{"compound": "CaYSi₄", "space_group": "#191", "method": "GGA-PBEsol", "volume [Å³/atom]": 19.1}